Computed values

NiCr2O4 (Fd-3m) (-0.75% uniaxial strain along [001]) was studied in BLYP, where its magnetization M equals 0.57 μB per atom. Experimentally, unstrained NiCr2O4 (spinel, Fd-3m) has a saturation moment per atom of 0.043 μB.

Within PBE+U, Rb2AgCrF6 (Fm-3m) is found to have a magnetization M of 0.30 μB per atom.

Within DFT (PBEsol), orthorhombic iron orthovanadate (Cmmm) is found to have a lattice parameter a of 6.277 Å, a b-axis length of 6.313 Å, a c-axis lattice parameter of 2.764 Å, a mass per unit volume of 5.179 g/cc and an average nearest-neighbor distance of 1.870 Å. In experiments on FeVO4 (P-1), the density is 3.65 g/cm³.

monoclinic Al₆NbHf (C2/m) was studied in DFT-LDA, where its near-Fermi-level density of states (DOS, window half-width ≈ 0.2 eV) equals 0.273 states/eV per atom.

Within DFT (PBE), cubic lithium iodide (Fm3̄m) is found to have a calculated band gap of 4.36 eV. Experimentally, it has a band gap of 6.0 eV.

monoclinic Sn₂Cu₃Ag₃ (Pm) (uniaxial strain ∥ [001]: -1.6%) was studied in PET-OMat-S (machine-learned potential), where its total energy per atom referenced to zero strain equals 0.630 meV per atom and its stress along the uniaxial loading direction (positive for tension) equals -0.765 GPa.

monoclinic H₄SnN₂F₂ (C2/m) (applied [001]–[010] shear of +2.25%) was studied in r2SCAN+D3(BJ), where its electron effective mass m* equals 0.41 m0.

AuIn4 (Ccce) (+2% biaxial strain in the (010) plane, other dimensions held) was studied in r2SCAN meta-GGA, where its near-Fermi-level density of states (DOS, window half-width ≈ 0.2 eV) equals 0.383 states/eV per atom and its mean in-plane normal stress in the tension-positive convention equals 2.050 GPa.